compound, symmetry, case, functional, remark, result
Ni₃Si (trinickel silicide), "Pm-3m, No. 221", "iron diffusion via vacancies, on Ni's site, paired with a vacancy of Ni", PBEsol on r2SCAN geometries, not checked against measurements, solute–vacancy binding energy (positive = attractive) 0.02 eV
α-cristobalite SiO2(101) with 4.9 single silanols per nm², -, "reaction O-SiH2I* + OH → O-SiHI* + H2O (hydrogen abstraction by a radical; following O-H* + SiH2I2 → O-SiH2I* + HI; the grafted Si is bonded to one O of the surface), 1.63 nm² cell", r2SCAN+rVV10, -, zero-point energy correction to the reaction energy (separated reactants to separated products) 0.08 eV